Calculated properties

reactant complex of the gas-phase ligand exchange Mo((CH3)3CN)2(N(CH3)2)2 + BH3 → MoH((CH3)3CN)2(N(CH3)2) + BH2N(CH3)2, singlet spin state / PW6B95-D3(BJ)//ωB97X-D3(BJ) (remark: not checked against measurements) / enthalpy relative to the separated reactants at 298 K -176.7 kJ/mol
product complex of the gas-phase I/acac exchange between Ni(acac)2 and SiH2I2, giving Ni(acac)I + SiH2IOC(CH3)(CHC(CH3)(O)), triplet; acac: acetylacetonate / ωB97M-V//ωB97X-D3(BJ) (remark: not checked against measurements; a ground state's spin is unsure) / enthalpy relative to the separated reactants at 298 K -98.8 kJ/mol
the product complex of the gas-phase ligand exchange Sn(N(CH3)2)4 + AlCl3 → Sn(N(CH3)2)3Cl + Al(N(CH3)2)Cl2, singlet / r2SCAN-D4//ωB97X-D3(BJ) (remark: not checked against measurements) / enthalpy relative to the separated reactants at 298 K -233.4 kJ/mol
complex of Zr(N(CH3)2)3(HCOO) with HN(CH3)2 formed in the gas-phase protolysis of Zr(N(CH3)2)4 by HCOOH, singlet spin state / ωB97M-V//ωB97X-D3(BJ) (remark: not checked against measurements) / enthalpy relative to the separated reactants at 298 K -187.8 kJ/mol
product-side complex on the gas-phase ligand-exchange pathway from InCl3 + Ga(CH3)3 to In(CH3)Cl2 + Ga(CH3)2Cl, singlet spin state / ωB97M-V//ωB97X-D3(BJ) (remark: not checked against measurements) / enthalpy relative to the separated reactants at 298 K -166.9 kJ/mol
product complex of the gas-phase ligand exchange Al(CH3)F2 + Al(CH3)3 → Al(CH3)2F + Al(CH3)2F, singlet spin state / ωB97M-V//ωB97X-D3(BJ) (remark: not checked against measurements) / enthalpy relative to the separated reactants at 298 K -197.5 kJ/mol
product complex of the gas-phase protolysis RuCp2 + CH3SH → Ru(CH3S)Cp + CpH, singlet spin state / r2SCAN-D4//ωB97X-D3(BJ) (remark: not checked against measurements) / enthalpy relative to the separated reactants at 298 K 55.9 kJ/mol
intermediate in the insertion reaction RhCl3 + GeH2 → Rh(GeH2Cl)Cl2 in the gas phase, singlet state, after bond formation but before bond cleavage / r2SCAN-D4//ωB97X-D3(BJ) (remark: not checked against measurements; a ground state's spin is unsure) / enthalpy relative to the separated reactants at 298 K -324.5 kJ/mol